Within r2SCAN+rVV10, Cl4 Cs2 Ge1 (I4/mmm) is found to have a formation energy of -1.79 eV per atom.

Within r2SCAN meta-GGA, Co1 Ge3 Sc3 (C2/m) is found to have a formation energy of -0.80 eV per atom.